crystal  space group  theory  shear modulus (Hill average) [GPa]  Young's modulus (Hill average) [GPa]  elastic constant C11 [GPa]  elastic constant C12 [GPa]  elastic constant C13 [GPa]  elastic constant C33 [GPa]
In5PAs4  I-4  SevenNet-0 (machine-learned potential)  18.37  48.39  66.23  31.84  34.07  64.13